First-principles data

Calculations on Ag$_{4}$Rh$_{2}$HgSi (R3m) (on the lattice of Li4Rh2HgSi) with DFT (r2SCAN) yield a density of states within about 0.2 eV of the Fermi energy of 0.397 states/eV per atom.